r2SCAN+rVV10 gives AgHf4Te8 (space group F-43m) a reflectance (450 nm) of 32 %, a reflectance (550 nm) of 36 %, a reflectance (633 nm) of 43 % and a reflectance (650 nm) of 42 %.

r2SCAN meta-GGA predicts that CaYZnIn (space group No. 99) has a reflectance (450 nm) of 60 %, a reflectance (550 nm) of 55 %, a reflectance (633 nm) of 52 % and a reflectance (650 nm) of 51 %.

r2SCAN meta-GGA predicts that YHf$_{2}$Ga$_{9}$ (space group No. 123) has a reflectance (450 nm) of 64 %, a reflectance (550 nm) of 62 %, a reflectance (633 nm) of 61 % and a reflectance (650 nm) of 61 %.

r2SCAN meta-GGA predicts that Ti$_{2}$CuGa$_{3}$ (space group No. 69) has a reflectance (450 nm) of 43 %, a reflectance (550 nm) of 42 %, a reflectance (633 nm) of 45 % and a reflectance (650 nm) of 46 %.

r2SCAN meta-GGA gives NbPd$_{9}$Au$_{2}$ (space group No. 123) a reflectance (450 nm) of 58 %, a reflectance (550 nm) of 61 %, a reflectance (633 nm) of 66 % and a reflectance (650 nm) of 67 %.

r2SCAN meta-GGA gives Ti$_{6}$GaAs$_{2}$ (space group No. 189) a reflectance (450 nm) of 48 %, a reflectance (550 nm) of 42 %, a reflectance (633 nm) of 61 % and a reflectance (650 nm) of 62 %.

r2SCAN meta-GGA gives V$_{4}$AuGeC$_{2}$ (space group No. 187) a reflectance (450 nm) of 53 %, a reflectance (550 nm) of 53 %, a reflectance (633 nm) of 60 % and a reflectance (650 nm) of 60 %.

r2SCAN meta-GGA predicts that Ag$_{2}$Sn (space group No. 12) has a reflectance (450 nm) of 71 %, a reflectance (550 nm) of 72 %, a reflectance (633 nm) of 75 % and a reflectance (650 nm) of 76 %.

r2SCAN meta-GGA gives CaIr2Zn2B (space group P4/mmm) a reflectance (450 nm) of 40 %, a reflectance (550 nm) of 38 %, a reflectance (633 nm) of 43 % and a reflectance (650 nm) of 46 %.

r2SCAN meta-GGA predicts that Ba$_{2}$Pd$_{3}$Ag (space group No. 166) has a reflectance (450 nm) of 48 %, a reflectance (550 nm) of 42 %, a reflectance (633 nm) of 49 % and a reflectance (650 nm) of 49 %.

r2SCAN meta-GGA gives Ca$_{4}$MgZnGa$_{2}$ (space group No. 166) a reflectance (450 nm) of 62 %, a reflectance (550 nm) of 57 %, a reflectance (633 nm) of 53 % and a reflectance (650 nm) of 56 %.

r2SCAN meta-GGA predicts that TaNb$_{2}$Mo (space group No. 216) has a reflectance (450 nm) of 54 %, a reflectance (550 nm) of 54 %, a reflectance (633 nm) of 56 % and a reflectance (650 nm) of 57 %.

r2SCAN meta-GGA gives YNiPt (space group No. 189) a reflectance (450 nm) of 57 %, a reflectance (550 nm) of 56 %, a reflectance (633 nm) of 56 % and a reflectance (650 nm) of 57 %.

r2SCAN meta-GGA predicts that Ba$_{3}$AlGe$_{3}$ (space group No. 44) has a reflectance (450 nm) of 43 %, a reflectance (550 nm) of 40 %, a reflectance (633 nm) of 38 % and a reflectance (650 nm) of 37 %.

r2SCAN meta-GGA predicts that Ac$_{2}$Pt$_{3}$GaSi$_{4}$ (space group No. 115) has a reflectance (450 nm) of 43 %, a reflectance (550 nm) of 49 %, a reflectance (633 nm) of 49 % and a reflectance (650 nm) of 49 %.

r2SCAN meta-GGA gives HfMnGa (space group No. 194) a reflectance (450 nm) of 51 %, a reflectance (550 nm) of 51 %, a reflectance (633 nm) of 55 % and a reflectance (650 nm) of 56 %.